crystal; space group; system; functional; remark; substitution energy [eV]
Na2WO4; Fd-3m; Nb substituting for W, 1 in 4; vdW-DF; doubtful: it includes the strain energy of another functional's geometry; 1.42
ThO2; I4/mmm; F substituting for O, under -2% of biaxial strain in the (001) plane, 1 in 16; r2SCAN+D3(BJ)-ATM; -; 1.72
monoclinic Ge2Si; P21/m; B_Si, substitution level 1/8; DFT-PBE; doubtful; 0.76
monoclinic Si2GeN4; P21/m; C_N (site 2 of 4), substitution level 1/16; DFT-r2SCAN; -; 3.52